{"formula": "Pt3Pa", "sg": "Pm-3m, cubic", "xc": "r2SCAN meta-GGA", "occupied Pt d-band center [eV]": -4.50}